Cd2SnSiP4 in I-4, (110)-plane biaxial strain: -2.4% by DFT-PBEsol => energy difference ΔE with respect to the unstrained lattice 11.13 meV atom⁻¹, ⟨σ∥⟩ (tension positive) -3.253 GPa
hafnium tin platinum selenide HfSnPt2Se8 in P2/m, uniaxial [100] strain of -2.4% by rVV10 => energy difference ΔE with respect to the unstrained lattice 3.715 meV atom⁻¹, uniaxial stress (+ tensile, − compressive) -2.007 GPa
AlB2-type CrB2 in P6/mmm, +0.75% biaxial strain in the (11-20) plane by MACE-MPA-0 (machine-learned potential) => energy difference ΔE with respect to the unstrained lattice 1.441 meV atom⁻¹, ⟨σ∥⟩ (tension positive) 4.009 GPa
CdMgSSe in R3m, (0001)-plane biaxial strain: +0.75% by DFT-r2SCAN => energy difference ΔE with respect to the unstrained lattice 0.858 meV atom⁻¹, ⟨σ∥⟩ (tension positive) 0.707 GPa
TlAsF6 in R-3, (11-20)-plane biaxial strain: +3% by BEEF-vdW => energy difference ΔE with respect to the unstrained lattice 1.339 meV atom⁻¹, ⟨σ∥⟩ (tension positive) 0.711 GPa
cubic diamond (C), shear strain of +3.38% between the [001] and [110] directions by AIREBO (force field) => energy difference ΔE with respect to the unstrained lattice 15.07 meV atom⁻¹, shear stress τ 25.30 GPa
calcium zirconium nitride CaZrN2 in R-3m, (0001)-plane biaxial strain: -0.5% by DFT-PBEsol => energy difference ΔE with respect to the unstrained lattice 0.911 meV atom⁻¹, ⟨σ∥⟩ (tension positive) -2.198 GPa
Ga5P3Sb2 in R3m, biaxially strained by +3% in the (11-20) plane, cell otherwise fixed by DFT-PBEsol => energy difference ΔE with respect to the unstrained lattice 19.96 meV atom⁻¹, ⟨σ∥⟩ (tension positive) 4.300 GPa
hcp Ag in P6_3/mmc, shear strain of +2.25% between the [11-20] and [0001] directions by PET-OMAD-S (machine-learned potential) => energy difference ΔE with respect to the unstrained lattice 0.979 meV atom⁻¹, shear stress τ 0.779 GPa
bismuth selenide Bi2Se3 in P2_1/m, (100)-plane biaxial strain: -3% by DFT-r2SCAN => energy difference ΔE with respect to the unstrained lattice 11.70 meV atom⁻¹, ⟨σ∥⟩ (tension positive) -1.966 GPa
indium gallium nitride InGaN2 in R-3m, (10-10)-plane biaxial strain: -0.8% by GFN1-xTB (tight binding) => energy difference ΔE with respect to the unstrained lattice 1.096 meV atom⁻¹, ⟨σ∥⟩ (tension positive) -1.746 GPa
MgZn4Se3Te2 in Cm, (001)-plane biaxial strain: -1% by DFT-PBEsol => energy difference ΔE with respect to the unstrained lattice 1.267 meV atom⁻¹, ⟨σ∥⟩ (tension positive) -0.808 GPa
lithium magnesium bromide Li2MgBr4 in Cmmm, shear strain of +1.5% between the [100] and [001] directions by LAK => energy difference ΔE with respect to the unstrained lattice 0.168 meV atom⁻¹, shear stress τ 0.149 GPa
AuBiS2 in R-3m, +1.5% biaxial strain in the (0001) plane, other dimensions held by WC => energy difference ΔE with respect to the unstrained lattice 3.457 meV atom⁻¹, ⟨σ∥⟩ (tension positive) 1.233 GPa
orthorhombic SiS2, +3% uniaxial deformation along [100], cell otherwise fixed by DFT (LDA) (remark: doubtful: it relaxed to a cell whose proportions differ from the given one's by over 8%) => energy difference ΔE with respect to the unstrained lattice 1.024 meV atom⁻¹, uniaxial stress (+ tensile, − compressive) 0.462 GPa
Ta3Pd2 in I4/mmm, -1% biaxial strain in the (001) plane by DFT-r2SCAN (remark: doubtful) => energy difference ΔE with respect to the unstrained lattice 3.230 meV atom⁻¹
LiLuNiSn in F-43m, +2% biaxial strain in the (001) plane, other dimensions held by DFT (LDA) => energy difference ΔE with respect to the unstrained lattice 9.234 meV atom⁻¹, ⟨σ∥⟩ (tension positive) 4.496 GPa
InSbSe3 in Cmc21, -3% uniaxial strain along [100] by rVV10 => energy difference ΔE with respect to the unstrained lattice 5.179 meV atom⁻¹, uniaxial stress (+ tensile, − compressive) -2.031 GPa
magnesium lead tin telluride MgPbSn2Te4 in P2/m, (001)-plane biaxial strain: +3% by PET-MAD-S 1.6 (machine-learned potential) => energy difference ΔE with respect to the unstrained lattice 10.17 meV atom⁻¹, ⟨σ∥⟩ (tension positive) 1.712 GPa
BaAgSeF in P4/nmm, +2% uniaxial strain along [100] by DFT-r2SCAN => energy difference ΔE with respect to the unstrained lattice 1.923 meV atom⁻¹, uniaxial stress (+ tensile, − compressive) 1.369 GPa
Hf3S3SeTe2 in P31m, shear strain of +2.25% between the [11-20] and [0001] directions by rVV10 => energy difference ΔE with respect to the unstrained lattice 0.377 meV atom⁻¹, shear stress τ 0.198 GPa
Ba2In2O5 in Ima2, +2% biaxial strain in the (001) plane, other dimensions held by DFT-PBEsol => energy difference ΔE with respect to the unstrained lattice 9.548 meV atom⁻¹, ⟨σ∥⟩ (tension positive) 4.339 GPa
Ca2Cd3Se4Te in Cm, uniaxial [100] strain of +2.25% by optB88-vdW => energy difference ΔE with respect to the unstrained lattice 2.840 meV atom⁻¹, uniaxial stress (+ tensile, − compressive) 1.509 GPa
InGaSeTe in P3m1, -1% biaxial strain in the (0001) plane by r2SCAN+D4+SOC => energy difference ΔE with respect to the unstrained lattice 1.638 meV atom⁻¹, ⟨σ∥⟩ (tension positive) -0.885 GPa